Ti2Ir2RhPt3 (Fmmm, No. 69) by BLYP (remark: doubtful: it includes the strain energy of another functional's geometry) -> energy of mixing from TiIrPt2 and TiIrRh2 in the P4/mmm structure -14.10 meV/atom